When a (0 1 0) slab of Ta5Co in Cmmm (13.3 Å thin film) is calculated with HSE12, the calculated E_gap is 0.00 eV.
When a (1 0 0) slab of CdZn4SeTe4 in Imm2 (6.4 Å thin film) is calculated with r2SCAN+D3(BJ), the surface energy per unit area is 0.47 J/m2.